Computed values

With r2SCAN+rVV10, we obtain for Sr2MnHfSe5 (space group Cmc21) an average QTAIM atomic volume of Sr of 19.2 Å^3, an average QTAIM atomic volume of Mn of 14.1 Å^3, an average QTAIM atomic volume of Hf of 13.6 Å^3 and an average QTAIM atomic volume of Se of 33.2 Å^3. Calculations on Nb₆PtAl (space group Pm3̄, no. 200) with DFT-r2SCAN yield an average QTAIM atomic volume of Nb of 16.7 Å^3, an average QTAIM atomic volume of Pt of 23.2 Å^3 and an average QTAIM atomic volume of Al of 15.2 Å^3. Calculations on C₁₈H₄N₂O₄ (space group P2₁/c, no. 14) with r2SCAN+rVV10 yield an average QTAIM atomic volume of C of 9.1 Å^3, an average QTAIM atomic volume of H of 5.8 Å^3, an average QTAIM atomic volume of O of 17.0 Å^3 and an average QTAIM atomic volume of N of 23.0 Å^3. Calculations on RbNiRhCl₆ (space group P312, no. 149) with r2SCAN+U+rVV10 yield an average QTAIM atomic volume of Rb of 28.3 Å^3, an average QTAIM atomic volume of Ni of 10.1 Å^3, an average QTAIM atomic volume of Rh of 13.1 Å^3 and an average QTAIM atomic volume of Cl of 27.9 Å^3. Calculations on Ba5Sr2Mg (space group Pmc21) with DFT-r2SCAN yield an average QTAIM atomic volume of Ba of 57.6 Å^3, an average QTAIM atomic volume of Sr of 55.4 Å^3 and an average QTAIM atomic volume of Mg of 65.7 Å^3. Calculations on TiFeCoGa (space group F4̄3m, no. 216) with DFT-r2SCAN yield an average QTAIM atomic volume of Ti of 8.9 Å^3, an average QTAIM atomic volume of Fe of 13.0 Å^3, an average QTAIM atomic volume of Co of 13.4 Å^3 and an average QTAIM atomic volume of Ga of 12.4 Å^3. Calculations on Ti₂VNi₁₂Al (space group P6̄m2, no. 187) with DFT-r2SCAN yield an average QTAIM atomic volume of Ti of 8.8 Å^3, an average QTAIM atomic volume of V of 9.1 Å^3, an average QTAIM atomic volume of Ni of 12.2 Å^3 and an average QTAIM atomic volume of Al of 5.3 Å^3. With DFT-r2SCAN, we obtain for Sr₂Pt₃Zn₄Ga (space group P4̄m2, no. 115) an average QTAIM atomic volume of Sr of 18.1 Å^3, an average QTAIM atomic volume of Pt of 26.9 Å^3, an average QTAIM atomic volume of Zn of 15.1 Å^3 and an average QTAIM atomic volume of Ga of 18.8 Å^3. Calculations on VCu₄Au₅ (space group P4/mmm, no. 123) with DFT-r2SCAN yield an average QTAIM atomic volume of V of 11.0 Å^3, an average QTAIM atomic volume of Cu of 11.0 Å^3 and an average QTAIM atomic volume of Au of 18.7 Å^3. With DFT-r2SCAN, we obtain for Nb5Mn4Fe (space group P4/mmm) an average QTAIM atomic volume of Nb of 14.3 Å^3, an average QTAIM atomic volume of Mn of 14.2 Å^3 and an average QTAIM atomic volume of Fe of 14.3 Å^3. With DFT-r2SCAN, we obtain for Sc₂NiZnC (space group P4/mmm, no. 123) an average QTAIM atomic volume of Sc of 11.1 Å^3, an average QTAIM atomic volume of Ni of 16.1 Å^3, an average QTAIM atomic volume of Zn of 24.4 Å^3 and an average QTAIM atomic volume of C of 12.9 Å^3. Calculations on NiRhCu₄ (space group P4/mmm, no. 123) with DFT-r2SCAN yield an average QTAIM atomic volume of Ni of 11.3 Å^3, an average QTAIM atomic volume of Rh of 14.7 Å^3 and an average QTAIM atomic volume of Cu of 11.1 Å^3.